Simulation summary

| Formula | Symmetry | System | Theory | Remark | Result |
|---|---|---|---|---|---|
| HfO2/SiO2 on Si(001) (model 2) | - | O atom (bonded to 1 Si at 1.64 Å and 2 Hf at 2.10 to 2.40 Å; 1.3 Å into the amorphous SiO2 from the SiO2/HfO2 interface nearest the channel's upper face) in a stack | r2SCAN ΔSCF on HSE06 geometries | atoms' shifts narrowly missed their lab check; one small model of the interface | O 1s core-electron binding-energy shift ΔEb against the interior average of the amorphous SiO2 on the top face of the channel -0.47 eV |
| α-cristobalite SiO2(101) slab with single (Q3) silanols at a coverage of 4.9 nm⁻² | - | O atom (in C6H14O3V; bonded to C and V; one of 2 alike) of the adsorbed product of the step O-H* + VO(OiPr)3 → O-VO(OiPr)2* + iPrOH, θ = 0.61 nm⁻² | r2SCAN ΔSCF on r2SCAN+rVV10 geometries | not checked against measurements; the product may have lower forms | core-level O 1s binding-energy shift (relative to O bonded to C and V in gaseous VO(OiPr)3) 0.56 eV; initial-state part of the O 1s shift (relative to O bonded to C and V in gaseous VO(OiPr)3) 1.18 eV; final-state (screening) part of the O 1s shift (relative to O bonded to C and V in gaseous VO(OiPr)3) -0.62 eV |
| indium gallium zinc oxide | P2/m | Al(Zn)-F(i), Ga and Zn ordered in rows, charge 0, atom: O with 1 Al at 1.79 Å, 1 Ga at 1.79 Å, 1 Zn at 2.10 Å and 1 F at 2.30 Å, 1.8 Å from the defect | PBEsol ΔSCF on r2SCAN geometries | such values missed their lab check | O 1s core-level shift relative to the same site in the perfect crystal -1.06 eV; O 1s BE shift referenced to the mean over O sites in the pristine host -0.80 eV |
| amorphous Al2O3 between Mo(110) electrodes with 6.2 more O per nm² | - | O atom (bonded to 2 Al at 1.75 to 1.79 Å and 1 Mo at 2.15 Å; 2.2 Å into the amorphous Al2O3 from the electrode's outer plane) in a stack | LAK ΔSCF on r2SCAN geometries | atoms' shifts narrowly missed their lab check; one small model of the interface; the stack has a lower, rebuilt form; the shift's zero is unsure by a few tenths of an eV | O 1s peak shift toward higher binding energy from the average position in a-Al2O3 at 3 to 5.5 Å from the metal surface -0.98 eV |
| amorphous InGa3Zn2O8 capped with amorphous Al2O3 | - | O atom (bonded to 3 Al at 1.77 to 2.01 Å; 4.1 Å from the defect's centre; 4.1 Å into the amorphous Al2O3 from the interface) at an O vacancy (charge +2; 5.2 Å into the amorphous Al2O3 from the interface) in a stack | HSE06 ΔSCF | atoms' shifts narrowly missed their lab check; one small model of the interface | O 1s binding energy shift with respect to the same atom without the defect 1.99 eV |
| amorphous In-Ga-Zn-O (In:Ga:Zn = 3:1:2) | - | O atom (neighbours Ga at 1.86 Å (which has 4 O), Zn at 1.86 Å (4 O), In at 2.18 Å (6 O)), melt-quench model no. 6, without defects | HSE06 ΔSCF on r2SCAN geometries | not checked against measurements; a learned potential made the glass | O 1s binding energy relative to the average for oxygen in the defect-free film 0.03 eV |
| monoclinic HfO2(001) on amorphous SiO2 | - | O atom (bonded to 1 H at 0.97 Å and 2 Hf at 2.19 Å; bonded to the added H; 0.7 Å into the monoclinic HfO2 from the interface) at an O vacancy with added 2 H (charge +4; 1.6 Å into the monoclinic HfO2 from the interface) in a stack | PBEsol ΔSCF on HSE06 geometries | atoms' shifts narrowly missed their lab check; one small model of the interface; the passivant doesn't stay bonded at the defect | O 1s binding energy shift with respect to the same atom without the defect 3.34 eV; initial-state component of the O 1s CLS vs. the same atom in the defect-free cell 2.60 eV; final-state (screening) contribution to the O 1s binding energy shift relative to the same atom in the defect-free structure 0.74 eV |
| SiO2/Si(110) | - | O atom (bonded to 2 Si at 1.62 to 1.67 Å with an angle of 128°; 5.7 Å from the defect's centre; 1.0 Å into the amorphous SiO2 from the interface) at interstitial H (charge -1; 4.5 Å into the Si from the interface) in a stack | HSE06 ΔSCF | atoms' shifts narrowly missed their lab check; one small model of the interface | O 1s binding energy shift with respect to the same atom without the defect -0.31 eV |